r²SCAN+rVV10 predicts that Ca2IrI (#166) has a volume of 28 Å³ per atom.

DFT-r2SCAN gives PbMgGe2O6 (#15) (temperature: 300) a lattice thermal conductivity in its best direction at 300 K by the Boltzmann equation in r2SCAN of 3.68 W/(m K), a mean lattice thermal conductivity with one isotope of each element at 300 K by the Boltzmann equation in r2SCAN of 3.31 W/(m K), a mean width of the phonons, as a share of their frequency, in r2SCAN at 300 K of 2.4 %, a share of the lattice thermal conductivity that is tunnelling between modes in r2SCAN at 300 K of 14 %, a share of the heat-carrying phonons' scattering that is by four-phonon collisions at 300 K by the Boltzmann equation in r2SCAN of 7 % and a free path beyond which half of the heat is carried at 300 K by the Boltzmann equation in r2SCAN of 38.2 nm.